Simulation summary

Crystal; Space group; System; experimental value; Method; Remark; Workfunction [eV]
Co2PtSi2; -; (100) film, about 13 Å thick (on the ordered crystal's own axes), with Ir for the outermost Co; -; rev-vdW-DF2; -; 5.12
SnCu₃; -; thin (111)-oriented layer, thickness of about 9 Å, with substitution of the outermost Sn by In; -; HSE06; doubtful: this k-mesh is coarse for a metal; 4.37
Al₅Ni₂PtCo₂ (110) surface; P4/mmm; 6.0 Å thick; -; HSE06; -; 4.91
beta-ZrSi; Cmcm; (100) surface, 11.2 Å film; -; r²SCAN; -; 3.96
Pt₃Ba₂; -; thin (110)-oriented layer, ~7 Å thick; -; rev-vdW-DF2; -; 3.21
Au3Ag4; -; (001) film, about 12 Å thick, with Hg for the outermost Ag; -; HSE06; -; 4.38
La2NiGa6; Fm-3m; (311) surface, 10.6 Å film; -; r²SCAN; -; 3.73
Al₄NiRh₂ (0001) surface; R-3m; 13.3 Å thick; -; HSEsol; -; 4.36
Ni₃Mg (0001) surface; P6₃/mmc; 8.2 Å thick; -; HSE06; doubtful; 3.88
TaMo7; R-3m; (10-10) surface, 6.4 Å film; -; r²SCAN; -; 4.02
InSrBa; -; thin (110)-oriented layer, ~14 Å thick; -; TASK; -; 2.35
Rh₃Mn₂Ge (11-20) surface; P-3m1; 8.5 Å thick; -; WC; -; 4.57
Mn3P; Cmcm; (001) surface, 6.9 Å film; -; r2SCAN+rVV10; not the ground state; 3.83
IrRu₅ (10-10) surface; P-62m; 12.1 Å thick; -; HSE06; -; 4.37
TiNb₅C₆ (010) surface; C2/m; 14.1 Å thick; -; PBEsol; -; 3.84
CuRh₅Y₆ (010) surface; Cmmm; 21.5 Å thick; -; PBEsol; -; 3.49
β-Co (111) surface; -; 4.0 Å thick; Co (fcc, Fm-3m): work function = 5 eV; MVS; doubtful; 5.15
CuAu₅; -; thin (010)-oriented layer, t_film ≈ 8 Å, surface ∥ parent {11-20}_hex, Li replacing the outermost Au; -; vdW-DF-cx; -; 2.65
Ti₂C (11-20) surface; P-3m1; 9.1 Å thick; -; rev-vdW-DF2; -; 3.53
NbMn4P2; P42/mnm; (001) surface, 9.0 Å film; -; r2SCAN+rVV10; -; 4.55
AuCo₂Zr₂ (100) surface; P4/mbm; 10.3 Å thick; -; HSE03; -; 3.60
NbTa₂Si₂ (100) surface; P4/mbm; 13.4 Å thick; -; MS-B86bl; -; 4.27
AlIr₂Mg₂ (100) surface; Immm; 7.8 Å thick; -; HSE12s; -; 4.21
AgNb₂F₁₂; P-1; atomically thin sheet, 2 layers thick; -; r²SCAN; -; 8.65